r2SCAN+rVV10 gives C12H13N2O8V (P-1) an electrons per atom (filled shells, C 2p) of 2.6, a band centre from the valence band top (filled shells, C 2p) of -4.55 eV, an electrons per atom (filled shells, O 2p) of 4.8 and a band centre from the valence band top (filled shells, O 2p) of -2.34 eV.

DFT (r2SCAN) gives Pd$_{3}$CuS (P2$_{1}$, #4) an electrons per atom (filled shells, Pd 4d) of 9.3, a band centre from the Fermi level (filled shells, Pd 4d) of -2.82 eV, an electrons per atom (filled shells, Cu 3d) of 9.7, a band centre from the Fermi level (filled shells, Cu 3d) of -2.45 eV, an electrons per atom (filled shells, S 3p) of 4.4 and a band centre from the Fermi level (filled shells, S 3p) of -5.63 eV.

DFT (r2SCAN) predicts that ScCo$_{2}$GaC (Cmcm, #63) has an electrons per atom (filled shells, Ga 4p) of 2.5, a band centre from the Fermi level (filled shells, Ga 4p) of -3.15 eV, an electrons per atom (filled shells, C 2p) of 3.3 and a band centre from the Fermi level (filled shells, C 2p) of -4.31 eV.

r2SCAN+rVV10 predicts that Cs$_{3}$RbAg$_{2}$P$_{2}$ (Pm, #6) has an electrons per atom (filled shells, P 3p) of 4.6 and a band centre from the valence band top (filled shells, P 3p) of -1.17 eV.

DFT (r2SCAN) gives Y$_{2}$Pd$_{6}$Sb$_{3}$ (P$\bar{6}$2m, #189) an electrons per atom (filled shells, Sb 5p) of 3.5 and a band centre from the Fermi level (filled shells, Sb 5p) of -4.09 eV.

DFT (r2SCAN) gives Y2In5Sn (Pbam) an electrons per atom (filled shells, Y 4d) of 2.3, a band centre from the Fermi level (filled shells, Y 4d) of -2.39 eV, an electrons per atom (filled shells, In 5s) of 1.1, a band centre from the Fermi level (filled shells, In 5s) of -5.50 eV, an electrons per atom (filled shells, In 5p) of 1.9 and a band centre from the Fermi level (filled shells, In 5p) of -3.28 eV.

DFT (r2SCAN) gives CaCo2Ga2B (P4/mmm) an electrons per atom (filled shells, Co 3d) of 7.9, a band centre from the Fermi level (filled shells, Co 3d) of -1.99 eV, an electrons per atom (filled shells, Ga 4s) of 1.3, a band centre from the Fermi level (filled shells, Ga 4s) of -6.65 eV, an electrons per atom (filled shells, Ga 4p) of 2.5 and a band centre from the Fermi level (filled shells, Ga 4p) of -2.91 eV.

r2SCAN+rVV10 gives NaV$_{5}$Te$_{8}$ (Cm, #8) an electrons per atom (filled shells, V 3d) of 3.8, a band centre from the valence band top (filled shells, V 3d) of -1.66 eV, an electrons per atom (filled shells, Te 5s) of 1.8, a band centre from the valence band top (filled shells, Te 5s) of -11.32 eV, an electrons per atom (filled shells, Te 5p) of 4.5 and a band centre from the valence band top (filled shells, Te 5p) of -2.98 eV.